DFT results

| Compound | Symmetry | Case | Theory | Result |
|---|---|---|---|---|
| CdSiAsP | I2₁2₁2₁ | - | G₀W₀@r2SCAN, before the exciton | theoretical G₀W₀ quasiparticle gap (excitonic effects neglected) 1.95 eV |
| La₃MgO | Pm3̄m | - | DFT (r2SCAN) | bulk elastic modulus 58 GPa |
| Ti3Ta2C4 | C2/m | (40-1) surface | DFT (r2SCAN) | electron work function 3.8 eV |
| Y₂C electride | R3̄m | - | r2SCAN+D4 | modulus of rigidity 33 GPa; Young's modulus of elasticity 85 GPa |